## BiGaSe2Te (R3m)
r2SCAN+D3(BJ) results
computed Eg: 0.36 eV